Simulation summary

compound; space group; method; enthalpy of formation [eV per atom]
LiAgCl2; P4/mmm; r2SCAN meta-GGA; -1.32
ScMoCrGa; P42/mmc; r2SCAN+rVV10; -0.02